Formula, Space group, Theory, B0 [GPa]
TaRh7, Fm-3m, GGA-PBEsol, 292
In5GaP4Sb2, C222, SG4, 59
AlCdGeN3, P2_1, SevenNet-l3i5 (machine-learned potential), 158
Sc2HfNbGe2, P-4m2, MACE-MPA-0 (machine-learned potential), 99
NiFe4Cr, F-43m, PET-OMat-S (machine-learned potential), 134
SrGaP, P3m1, GGA-PBEsol, 49
ordered Zr0.25Ti0.75B, Pmm2, PET-OMat-S (machine-learned potential), 179
CdCu2I4, I-42m, DFT-LDA, 26
ScSb3Se6, R3m, PET-OMat-S+D3(BJ) (machine-learned potential), 36
AlRb2H5, P4/mmm, HSE, 20
SnGa2ZnAs4, I-42m, GGA-PBEsol, 65
Cs3Rb3Cl2Br4, C2, GGA-PBEsol, 14
SrMg2P2, I4/mmm, GGA-PBEsol, 49
Cr4NbSc, F-43m, GGA-PBEsol, 205
Ag4PdSr, P-6m2, GGA-PBEsol, 88
Li6Cl2I3Br, P1, PET-OMAD-S (machine-learned potential), 19
ScSb3Se4Te2, Pm, rVV10, 36
HfSnO3, R3m, SevenNet-0 (machine-learned potential), 104
AlRuHf4, I422, PET-OMat-S (machine-learned potential), 130
SnIn2Te2S3, P1, GGA-PBEsol, 14
Mg7S3Te4, Imm2, MACE-MPA-0 (machine-learned potential), 43
NbOsP, F-43m, HSE, 240
BeMgSn2P4, I-42m, PET-OMat-S+D3(BJ) (machine-learned potential), 69
SnSiSe3, R-3, DFT-LDA, 43